When the decomposition of surface-bound CH3C(CH)O to surface-bound CH3C(C)O and hydrogen adatom on Mo(321) is calculated with harmonic transition-state theory on optB88-vdW//rev-vdW-DF2 (remark: the same calculation in rev-vdW-DF2 missed its lab check on barriers), the log10 of the forward rate constant in s⁻¹ (200 °C) is 9.7, the log10 of the forward rate constant in s⁻¹ (300 °C) is 10.3, the log10 of the forward rate constant in s⁻¹ (400 °C) is 10.7 and the log10 of the backward rate constant in s⁻¹ (300 °C, per site at unit coverages) is 3.6.

We ran harmonic transition-state theory on rev-vdW-DF2 on the reaction Ru(cymene)(tmm)* → Ru(cymene)* + tmm* on Ru(0001) precovered with 10.1 H per nm² (1.59 nm² cell, cymene: p-cymene, tmm: trimethylenemethane) (remark: this method missed its lab check on clean surfaces' barriers; the search may have missed a lower arrangement of the layer; the path may rise further; only an estimate, as no saddle converged; may be too fast, as any rise to the separated fragments isn't counted) and found that its log10 of the forward rate constant in s⁻¹ (200 °C) is 11.6, its log10 of the forward rate constant in s⁻¹ (300 °C) is 11.8 and its log10 of the forward rate constant in s⁻¹ (400 °C) is 12.0.

When the reaction BF2* → BF* + F* on Rh(111) is calculated with harmonic transition-state theory on RPBE//rev-vdW-DF2, the log10 of the forward rate constant in s⁻¹ (200 °C) is 2.0, the log10 of the forward rate constant in s⁻¹ (300 °C) is 3.8, the log10 of the forward rate constant in s⁻¹ (400 °C) is 5.2 and the log10 of the backward rate constant in s⁻¹ (300 °C, per site at unit coverages) is 9.6.

When CH2NC(a) → CH2(a) + CN(a) at the Si-terminated NiSi2(111) surface is calculated with harmonic transition-state theory on optB88-vdW//rev-vdW-DF2 (remark: the same calculation in rev-vdW-DF2 missed its lab check on barriers), the log10 of the forward rate constant in s⁻¹ (200 °C) is 4.7, the log10 of the forward rate constant in s⁻¹ (300 °C) is 6.4, the log10 of the forward rate constant in s⁻¹ (400 °C) is 7.6 and the log10 of the backward rate constant in s⁻¹ (300 °C, per site at unit coverages) is 3.4.

We ran harmonic transition-state theory on r2SCAN+rVV10//rev-vdW-DF2 on the reaction SiH4* → SiH3* + H* on Si-terminated C54-TiSi2(111) precovered with 10.3 Cl per nm² (1.36 nm² cell) (remark: the same calculation in rev-vdW-DF2 missed its lab check on clean surfaces' barriers; the surface itself rearranges; the layer rearranges into a lower form than its reference; the layer has a lower arrangement that the search missed; counts from the reactant's rearranged layer; the top may be too high, as its layer is in a higher form than the reactant's; may include a further rebuilding of the surface) and found that its log10 of the forward rate constant in s⁻¹ (200 °C) is 0.8, its log10 of the forward rate constant in s⁻¹ (300 °C) is 2.5 and its log10 of the forward rate constant in s⁻¹ (400 °C) is 3.6.

When the reaction Ni(CH3NC(CH3)NCH2)(Me-amd)* → Ni(Me-amd)* + CH3NC(CH3)NCH2* on Ni-terminated δ-Ni2Si(100) (axes b < a < c) (Me-amd: N,N'-dimethylacetamidinate) is calculated with harmonic transition-state theory on rev-vdW-DF2 (remark: this method missed its lab check on barriers), the log10 of the forward rate constant in s⁻¹ (200 °C) is 10.1, the log10 of the forward rate constant in s⁻¹ (300 °C) is 10.7, the log10 of the forward rate constant in s⁻¹ (400 °C) is 11.1 and the log10 of the backward rate constant in s⁻¹ (300 °C, per site at unit coverages) is 7.9.

We ran harmonic transition-state theory on RPBE//rev-vdW-DF2 on the reaction Si2H6* + Cl* → SiH3SiH2* + HCl* on the Co/Si-terminated CoSi(100) surface and found that its log10 of the forward rate constant in s⁻¹ (200 °C, per site at unit coverages) is 4.5, its log10 of the forward rate constant in s⁻¹ (300 °C, per site at unit coverages) is 5.9, its log10 of the forward rate constant in s⁻¹ (400 °C, per site at unit coverages) is 6.9 and its log10 of the backward rate constant in s⁻¹ (300 °C, per site at unit coverages) is 9.8.

When the reaction Ti(CH3C(CH2)CH3)CpCl2* → TiCpCl2* + CH3C(CH2)CH3* on Al-terminated Al3Ti(110) is calculated with harmonic transition-state theory on r2SCAN+rVV10//rev-vdW-DF2 (remark: the same calculation in rev-vdW-DF2 missed its lab check on barriers; the barrier may be far too high, as the path may not begin at the reactant's lowest pose), the log10 of the forward rate constant in s⁻¹ (200 °C) is 11.3, the log10 of the forward rate constant in s⁻¹ (300 °C) is 11.9 and the log10 of the forward rate constant in s⁻¹ (400 °C) is 12.3.

We ran harmonic transition-state theory on rev-vdW-DF2 on splitting of Zn(C2H5)2* into Zn(C2H5)* and C2H5* on the (111) face of iridium with preadsorbed zinc at 15.5 × 10¹⁴ cm⁻² (in-plane cell area 1.03 nm²) (remark: this method missed its lab check on clean surfaces' barriers; may be too fast, as any rise to the separated fragments isn't counted) and found that its log10 of the forward rate constant in s⁻¹ (200 °C) is 10.2, its log10 of the forward rate constant in s⁻¹ (300 °C) is 10.5, its log10 of the forward rate constant in s⁻¹ (400 °C) is 10.7 and its log10 of the reaction probability per collision from the gas (300 °C) is -1.9.

We ran harmonic transition-state theory on r2SCAN+rVV10//rev-vdW-DF2 on the reaction SiH2Cl* → SiH2* + Cl* on Si-terminated PtSi(011) (axes b < a < c) (remark: the same calculation in rev-vdW-DF2 missed its lab check on barriers; no saddle, as the path falls straight to the products) and found that its log10 of the forward rate constant in s⁻¹ (200 °C) is 7.9, its log10 of the forward rate constant in s⁻¹ (300 °C) is 8.6, its log10 of the forward rate constant in s⁻¹ (400 °C) is 9.1 and its log10 of the backward rate constant in s⁻¹ (300 °C, per site at unit coverages) is 5.0.

When the surface reaction NH3(ads) + Cl(ads) → NH2(ads) + HCl(ads) on Si-terminated hexagonal MoSi2(10-11) is calculated with harmonic transition-state theory on RPBE//rev-vdW-DF2 (remark: the barrier may be too low, as DFT didn't follow the whole path), the log10 of the forward rate constant in s⁻¹ (200 °C, per site at unit coverages) is 2.6, the log10 of the forward rate constant in s⁻¹ (300 °C, per site at unit coverages) is 4.5, the log10 of the forward rate constant in s⁻¹ (400 °C, per site at unit coverages) is 5.8 and the log10 of the backward rate constant in s⁻¹ (300 °C, per site at unit coverages) is 7.7.

When Ir(CH2CHCH2)2(CH2CHCH)* decomposition to Ir(CH2CHCH2)2* + CH2CHCH* on an Si-terminated IrSi(011) slab with axes labelled so that b < a < c is calculated with harmonic transition-state theory on optB88-vdW//rev-vdW-DF2 (remark: the same calculation in rev-vdW-DF2 missed its lab check on barriers), the log10 of the forward rate constant in s⁻¹ (200 °C) is 1.4, the log10 of the forward rate constant in s⁻¹ (300 °C) is 3.1, the log10 of the forward rate constant in s⁻¹ (400 °C) is 4.3 and the log10 of the backward rate constant in s⁻¹ (300 °C, per site at unit coverages) is -1.0.